At the PBEsol + transition-state theory with r2SCAN vibrations level, Al$_6$Re (Cmcm, #63) (0.2 atomic percent excess aluminum) (remark: the same calculation in r2SCAN missed its lab check on diffusion in compounds; a lower path may exist; may not be converged with the cell's size) shows an activation energy for net-transport (not tracer) diffusion of Re along the a axis at 300 °C of 4.19 eV, a base-10 logarithm of the net-transport diffusion coefficient of rhenium along [100], as distinct from its tracer value, in cm²/s at 100 °C of -58.8, a base-10 logarithm of the net-transport diffusion coefficient of rhenium along [100], as distinct from its tracer value, in cm²/s at 300 °C of -39.0 and a base-10 logarithm of the net-transport diffusion coefficient of rhenium along [100], as distinct from its tracer value, in cm²/s at 400 °C of -33.5.